First-principles data

With r2SCAN+SOC, we obtain for Ca3Ge2As4 in P2_1/c (remark: The undoped crystal's own electrons and holes change the coefficient by 10 μV/K or more up to 10¹⁸ per cm³ at 900 K, and the second set's often at heavier doping and lower temperature too. Those values hang on the gap, and on giving electrons and holes the same relaxation time. r2SCAN usually makes a gap too narrow. In the DFT code and without spin-orbit coupling, HSE06 gives these bands a gap of 1.22 eV) a n_i at 600 K of 1.1e+16 per cm³ and a n_i at 900 K of 4.3e+17 per cm³.

With HSE06+SOC, we obtain for TiTeSe4 in Imma a n_i at 300 K of 8e+14 per cm³, a n_i at 600 K of 3.1e+17 per cm³ and a n_i at 900 K of 3.8e+18 per cm³.

With r2SCAN+SOC, we obtain for IrBi2 in P2_1/c (remark: The undoped crystal's own electrons and holes change the coefficient by 10 μV/K or more up to 10²⁰ per cm³ at 300 K, up to 10²⁰ at 600 K and up to 10²¹ at 900 K, and the second set's often at heavier doping and lower temperature too. Those values, of which some even have their sign reversed, hang on the overlap, and on giving electrons and holes the same relaxation time. HSE06 gives these bands a gap of 0.07 eV) a n_i at 300 K of 1.8e+19 per cm³, a n_i at 600 K of 4.6e+19 per cm³ and a n_i at 900 K of 1.1e+20 per cm³.

Calculations on BaPtSi in P2_13 with r2SCAN+SOC (remark: The undoped crystal's own electrons and holes change the coefficient by 10 μV/K or more up to 10²¹ per cm³ at 300 K, up to 10²¹ at 600 K and up to 10²¹ at 900 K, and the second set's often at heavier doping and lower temperature too. Those values hang on the overlap, and on giving electrons and holes the same relaxation time. HSE06 gives these bands no gap) yield a n_i at 300 K of 1e+21 per cm³, a n_i at 600 K of 1.1e+21 per cm³ and a n_i at 900 K of 1.1e+21 per cm³.

With HSE06+SOC, we obtain for InSb2Se in C2/m a n_i at 300 K of 3.9e+17 per cm³, a n_i at 600 K of 5.8e+18 per cm³ and a n_i at 900 K of 2.2e+19 per cm³.

With HSE06+SOC, we obtain for Nb2PdS6 in C2/m a n_i at 300 K of 2.6e+19 per cm³, a n_i at 600 K of 7.6e+19 per cm³ and a n_i at 900 K of 1.3e+20 per cm³.

Calculations on Be2GeSiP4 in I-4 with HSE06+SOC yield a n_i at 900 K of 3.5e+15 per cm³.

With HSE06+SOC, we obtain for YAgTe2 in P-42_1m a n_i at 900 K of 1.3e+16 per cm³.

With r2SCAN+SOC, we obtain for shandite-type Co3InSnS2 (remark: The undoped crystal's own electrons and holes change the coefficient by 10 μV/K or more up to 10¹⁹ per cm³ at 300 K, up to 10²⁰ at 600 K and up to 10²¹ at 900 K, and the second set's often at heavier doping and lower temperature too. Those values hang on the gap, and on giving electrons and holes the same relaxation time. r2SCAN usually makes a gap too narrow. HSE06 gives these bands a gap of 0.62 eV) a n_i at 300 K of 1.9e+18 per cm³, a n_i at 600 K of 5.8e+19 per cm³ and a n_i at 900 K of 2.4e+20 per cm³.

Calculations on AgInTeS in Cc with HSE06+SOC yield a n_i at 600 K of 3.3e+14 per cm³ and a n_i at 900 K of 2.7e+16 per cm³.

With r2SCAN+SOC, we obtain for Sr2Ca2P2O in I4/mmm a n_i at 900 K of 8e+15 per cm³.

Calculations on YNbPt2Sn2 in Pmn2_1 with HSE06+SOC yield a n_i at 600 K of 1.7e+16 per cm³ and a n_i at 900 K of 6.9e+17 per cm³.

Calculations on Ge4SeS3 in P-1 with HSE06+SOC yield a n_i at 900 K of 8.9e+15 per cm³.

Calculations on ScNbNi2Sn2 in R3m with HSE06+SOC yield a n_i at 300 K of 7.4e+14 per cm³, a n_i at 600 K of 7.1e+17 per cm³ and a n_i at 900 K of 9.1e+18 per cm³.

With r2SCAN+SOC, we obtain for ZnInPS in R3m a n_i at 600 K of 1.4e+14 per cm³ and a n_i at 900 K of 1.4e+16 per cm³.

Calculations on CaAl2Te4 in P4/nbm with HSE06+SOC yield a n_i at 900 K of 6.3e+14 per cm³.

With r2SCAN+SOC, we obtain for BaCuScS3 in Cmcm (remark: The undoped crystal's own electrons and holes change the coefficient by 10 μV/K or more up to 10¹⁸ per cm³ at 900 K, and the second set's often at heavier doping and lower temperature too. Those values hang on the gap, and on giving electrons and holes the same relaxation time. r2SCAN usually makes a gap too narrow. HSE06 gives these bands a gap of 1.76 eV) a n_i at 600 K of 2.4e+15 per cm³ and a n_i at 900 K of 1.6e+17 per cm³.

With r2SCAN+SOC, we obtain for InGa7As8 in F-43m (remark: The undoped crystal's own electrons and holes change the coefficient by 10 μV/K or more up to 10¹⁸ per cm³ at 900 K, and the second set's often at heavier doping and lower temperature too. Those values hang on the gap, and on giving electrons and holes the same relaxation time. r2SCAN usually makes a gap too narrow. HSE06 gives these bands a gap of 1.00 eV) a n_i at 600 K of 2.3e+16 per cm³ and a n_i at 900 K of 3.2e+17 per cm³.

With hybrid DFT (HSE06), we obtain for TlDySe2 in R-3m a n_i at 900 K of 2e+15 per cm³.

Calculations on PtGeS3 in C2/m with r2SCAN+SOC yield a n_i at 900 K of 2.3e+16 per cm³.

Calculations on Hf2ZrNiPd3As4 in Pm with r2SCAN+SOC (remark: The undoped crystal's own electrons and holes change the coefficient by 10 μV/K or more up to 10²⁰ per cm³ at 300 K, up to 10²¹ at 600 K and up to 10²¹ at 900 K, and the second set's often at heavier doping and lower temperature too. Those values, of which some even have their sign reversed, hang on the overlap, and on giving electrons and holes the same relaxation time. r2SCAN can close a real gap. HSE06 gives these bands no gap) yield a n_i at 300 K of 2.2e+20 per cm³, a n_i at 600 K of 3.1e+20 per cm³ and a n_i at 900 K of 4.6e+20 per cm³.

Calculations on eta-Ta2N3 in Pnma with HSE06+SOC yield a n_i at 300 K of 7e+21 per cm³, a n_i at 600 K of 6.9e+21 per cm³ and a n_i at 900 K of 6.9e+21 per cm³.

Calculations on BaSr3Ge2 in Pmc2_1 with r2SCAN+SOC (remark: The undoped crystal's own electrons and holes change the coefficient by 10 μV/K or more up to 10¹⁸ per cm³ at 600 K and up to 10¹⁹ at 900 K, and the second set's often at heavier doping and lower temperature too. Those values, of which some even have their sign reversed, hang on the gap, and on giving electrons and holes the same relaxation time. r2SCAN usually makes a gap too narrow. HSE06 gives these bands a gap of 0.54 eV) yield a n_i at 300 K of 5.4e+15 per cm³, a n_i at 600 K of 6.7e+17 per cm³ and a n_i at 900 K of 5.8e+18 per cm³.

Calculations on Sb4Te3 in R-3m with HSE06+SOC yield a n_i at 300 K of 3e+19 per cm³, a n_i at 600 K of 4.4e+19 per cm³ and a n_i at 900 K of 7.2e+19 per cm³.

Calculations on CuAlHfS4 in Imma with r2SCAN+SOC (remark: The undoped crystal's own electrons and holes change the coefficient by 10 μV/K or more up to 10¹⁹ per cm³ at 600 K and up to 10²⁰ at 900 K, and the second set's often at heavier doping and lower temperature too. Those values, of which some even have their sign reversed, hang on the gap, and on giving electrons and holes the same relaxation time. r2SCAN usually makes a gap too narrow. HSE06 gives these bands a gap of 1.08 eV) yield a n_i at 300 K of 7.1e+15 per cm³, a n_i at 600 K of 1e+18 per cm³ and a n_i at 900 K of 7.5e+18 per cm³.

Calculations on HgPdP2O7 in C2/c with r2SCAN+SOC (remark: The undoped crystal's own electrons and holes change the coefficient by 10 μV/K or more up to 10¹⁸ per cm³ at 900 K, and the second set's often at heavier doping and lower temperature too. Those values hang on the gap, and on giving electrons and holes the same relaxation time. r2SCAN usually makes a gap too narrow. HSE06 gives these bands a gap of 3.38 eV; The holes are so heavy that they may hop rather than move in bands, which the calculation assumes) yield a n_i at 900 K of 3.7e+16 per cm³.

With r2SCAN+SOC, we obtain for Cd4Te3Se in Pmm2 (remark: The undoped crystal's own electrons and holes change the coefficient by 10 μV/K or more up to 10¹⁸ per cm³ at 900 K, and the second set's often at heavier doping and lower temperature too. Those values hang on the gap, and on giving electrons and holes the same relaxation time. r2SCAN usually makes a gap too narrow. HSE06 gives these bands a gap of 1.16 eV) a n_i at 600 K of 3.5e+15 per cm³ and a n_i at 900 K of 1.1e+17 per cm³.

Calculations on Li2PdO2 in Immm with r2SCAN+SOC yield a n_i at 900 K of 3.4e+16 per cm³.

Calculations on AgInSeS in I2_12_12_1 with HSE06+SOC yield a n_i at 900 K of 1.4e+16 per cm³.

With HSE06+SOC, we obtain for SrZn2N2 in P-3m1 a n_i at 900 K of 1.2e+15 per cm³.

Calculations on Ag2CdO4 in I4_1/a with r2SCAN+SOC (remark: The undoped crystal's own electrons and holes change the coefficient by 10 μV/K or more up to 10¹⁹ per cm³ at 900 K, and the second set's often at heavier doping and lower temperature too. Those values, of which some even have their sign reversed, hang on the gap, and on giving electrons and holes the same relaxation time. r2SCAN usually makes a gap too narrow. HSE06 gives these bands a gap of 2.15 eV; The holes are so heavy that they may hop rather than move in bands, which the calculation assumes) yield a n_i at 600 K of 2.4e+16 per cm³ and a n_i at 900 K of 1.4e+18 per cm³.

With HSE06+SOC, we obtain for B20 RhSn a n_i at 300 K of 4.9e+20 per cm³, a n_i at 600 K of 5.7e+20 per cm³ and a n_i at 900 K of 6.9e+20 per cm³.